Task: estimate the AMSET without the carriers' screening of phonons (r2SCAN's bands fitted to HSE06's, with spin-orbit coupling) result for Ga1 Na1 Sb4 (Pnma) (temperature: 600, bands: hse06, carriers: electrons, doping: 19).
Answer: AMSET-calculated electron mobility μe at 600 K 71 cm²/Vs, AMSET electron mobility along the second-best axis at 600 K 90 cm²/Vs, Fröhlich scattering fraction for electrons in the impurity-free crystal at 600 K 87 %, polar optical phonon scattering rate of electrons in the pure crystal at 600 K 53.5 per ps, μn from AMSET at 600 K and 10¹⁹ electrons/cm³ 59 cm²/Vs and n-type electrical conductivity from AMSET at a carrier density of 10¹⁹ cm⁻³ and T = 600 K 94 S/cm

Q: What does AMSET without the carriers' screening of phonons (r2SCAN's bands fitted to HSE06's, with spin-orbit coupling) give for Au3 Cu3 Ta2 Te8 (R3m) (temperature: 600, bands: hse06, carriers: electrons, doping: 19)?
A: The AMSET-calculated electron mobility μe at 600 K is 16 cm²/Vs, the AMSET electron mobility along the second-best axis at 600 K is 15 cm²/Vs, the Fröhlich scattering fraction for electrons in the impurity-free crystal at 600 K is 80 %, the polar optical phonon scattering rate of electrons in the pure crystal at 600 K is 48.3 per ps, the μn from AMSET at 600 K and 10¹⁹ electrons/cm³ is 10 cm²/Vs and the n-type electrical conductivity from AMSET at a carrier density of 10¹⁹ cm⁻³ and T = 600 K is 16 S/cm.

Q: What does AMSET without the carriers' screening of phonons (r2SCAN's bands fitted to HSE06's, with spin-orbit coupling) give for Cu2 S1 Se3 Si1 Zn1 (Cm)?
A: The AMSET-calculated electron mobility μe at 600 K is 169 cm²/Vs, the (S²σ)_max (n-type, T = 600 K, AMSET) is 6.3 μW/(cm K²), the Seebeck coefficient calculated with AMSET at 600 K and an electron concentration of 10¹⁹ cm⁻³ is -181 μV/K, the maximum n-type thermoelectric figure of merit at 600 K for an assumed κL is 0.30, the AMSET electron mobility along the second-best axis at 600 K is 170 cm²/Vs and the polar optical phonon scattering rate of electrons in the pure crystal at 600 K is 49.6 per ps.

Q: What does AMSET without the carriers' screening of phonons (r2SCAN's bands fitted to HSE06's, with spin-orbit coupling) give for Au2 Ga1 In1 Te4 (I222) (temperature: 600, bands: hse06, carriers: electrons, doping: 19)?
A: The AMSET-calculated electron mobility μe at 600 K is 159 cm²/Vs, the AMSET electron mobility along the second-best axis at 600 K is 179 cm²/Vs, the Fröhlich scattering fraction for electrons in the impurity-free crystal at 600 K is 98 %, the polar optical phonon scattering rate of electrons in the pure crystal at 600 K is 44.1 per ps, the μn from AMSET at 600 K and 10¹⁹ electrons/cm³ is 118 cm²/Vs and the n-type electrical conductivity from AMSET at a carrier density of 10¹⁹ cm⁻³ and T = 600 K is 189 S/cm.